Q: What does PBEsol + Landauer transport give for Ni substituting for Al at the Σ3 (112)[1-10] symmetric tilt grain boundary in L12 Al3Sc (0.61 solute atoms per nm²) (remark: the same calculation in r2SCAN missed its lab check on pure metals' clean boundaries; may not be converged)?
A: The excess specific resistance relative to the clean boundary is 0.15 fΩ m², the resistance-area product is 1.88 fΩ m², the electron reflection coefficient R (mean) is 51.5 % and the Landauer conductance per unit area is 0.2735 ×10¹⁵ S/m².

Task: estimate the HSE06 on r²SCAN geometries result for an O atom (bonded to 4 In; 3.40 Å from the defect) at interstitial H (charge -1; as a hydroxyl; nearest metals Zn at 2.5 Å, Zn at 2.6 Å, Ga at 2.7 Å, In at 2.9 Å and Zn at 3.0 Å) in amorphous In-Ga-Zn-O (In:Ga:Zn = 1:1:2) (remark: such values missed their lab check; a learned potential made the glass; metals trap two of the electrons, and in HSE06 such forms are almost never as stable as charge +1; includes a lasting rearrangement of the glass).
Answer: ¹⁷O C_Q -2.57 MHz

Task: estimate the LAK on r²SCAN geometries result for an O atom (bonded to 4 In; 3.34 Å from the defect) at an O vacancy (charge 0; the missing O was bonded to 2 In and 1 Ga; nearest metals Ga at 1.5 Å, In at 1.6 Å, In at 2.3 Å, In at 3.2 Å and In at 3.5 Å) in amorphous In-Ga-Zn-O (In:Ga:Zn = 10:1:1) (remark: such values missed their lab check; a learned potential made the glass).
Answer: ¹⁷O C_Q 0.80 MHz

Q: What does optB88-vdW//rev-vdW-DF2 give for cyclo[CCH2CH2CHCCHCH2CH] adsorbed on Pt(111) (remark: the same calculation in rev-vdW-DF2 missed its lab check)?
A: The formation energy relative to CH4(g) and H2(g) is 6.96 eV.

Task: estimate the DD-RSH-CAM result for a Ru_Mg center in Mg3CdTe4 (P-43m, cubic) (ordered alloy) (remark: a charge may not be stable).
Answer: highest stable charge state 2 e

Task: estimate the r²SCAN-D4/SMD//B3LYP-D4 result for the aqueous cleavage of the Si-C bond of Si(OH)3-CH3 (a cluster model of a low-k organosilicate) by acid hydrolysis with H3O⁺ (1 further explicit water, etchant at 1 mol/L, dissociative path) (remark: this method missed its lab check; the change with temperature is unreliable; with so few waters the barrier may be far off).
Answer: base-10 logarithm of the per-bond Eyring rate in s⁻¹ at 80 °C and an etchant concentration of 1 mol L⁻¹ -10.1 and base-10 logarithm of the per-bond Eyring rate in s⁻¹ at 160 °C and an etchant concentration of 1 mol L⁻¹ -7.2

Task: estimate the r²SCAN+rVV10 result for the etch step *AlF2 + *N + HF(g) + H2O(g) → *AlF2-F + *N-H + H2O(g) (HF splitting its H-F bond over AlF2 and N, with H2O as the proton's relay) on AlN(0001), with three F for every four top Al atoms (1.00 nm² cell) (remark: not checked against measurements; a barrierless path may exist; a higher saddle may lie on the way; a lower path may exist; other bonds change too; the polar slab has an unscreened field; the product isn't quite the equation's; the saddle covers only a later part of the step; the saddle covers only part of the step).
Answer: Ea,rev (from adsorbed products) 1.10 eV

Q: What does rev-vdW-DF2 give for SiClN(CH3)2* dissociation into N(CH3)2* and SiCl* on the Si/Ti-terminated Ti5Si3(0001) surface (remark: this method missed its lab check; the program warned about an electronic state)?
A: The activation energy from the adsorbed reactant is 1.24 eV.

Task: estimate the PBEsol on HSE06 geometries result for V_O–V_O in InGaZnO4 (IGZO) (P2/m, monoclinic) (Ga and Zn ordered in rows, charge +1, spin 1/2, on the O site with 3 In and 1 Zn at a mean 2.12 Å and the O site with 3 In and 1 Zn at a mean 2.12 Å, about C2h symmetry, nucleus: O with 1 Zn at 1.98 Å and 3 In at 2.15 to 2.17 Å, 3.91 Å from the atom with the most spin, mean of 4 alike) (remark: this charge is never the stable one; the sign means little, as η is near 1).
Answer: ¹⁷O quadrupolar coupling constant CQ 1.01 MHz

Task: estimate the ωB97M-V//ωB97X-D3(BJ) result for the gas-phase abstraction Rh(Me-amd)(CO)2 + Br → Rh(CH3NC(CH2)NCH3)(CO)2 + HBr (Me-amd: N,N'-dimethylacetamidinate) (remark: this method missed its lab check on transition metals' reaction enthalpies).
Answer: enthalpy of reaction at 298 K 46.3 kJ mol⁻¹, ΔG_rxn (100 °C, 1 bar) 37.8 kJ mol⁻¹, ΔG_rxn (200 °C, 1 bar) 34.9 kJ mol⁻¹, ΔG_rxn (300 °C, 1 bar) 31.8 kJ mol⁻¹ and ΔG_rxn (400 °C, 1 bar) 28.5 kJ mol⁻¹

Q: What does transition-state theory on PBEsol give for a single antimony adatom at an A-type step, with its square microfacet, on Pd(111) (remark: the same calculation in r2SCAN+rVV10 missed its lab check on barriers)?
A: The hopping rate per path for step descent at 25 °C is 0.0054 s⁻¹, the hopping rate per path for step descent at 100 °C is 4.7 s⁻¹, the hopping rate per path for step descent at 250 °C is 11000 s⁻¹ and the hopping rate per path for step descent at 400 °C is 760000 s⁻¹.

Task: estimate the BEEF-vdW on rescaled rev-vdW-DF2 geometries result for substitutional Ga on the Si site 4.5 Å below the Mo/Si-terminated (110) surface of tetragonal MoSi2 (remark: the same calculation in rev-vdW-DF2 missed its lab check on pure metals).
Answer: substitutional impurity formation energy (μ_Ga set by gaseous GaH3 minus 3/2 H2, μ_Si by bulk solid Si) -0.65 eV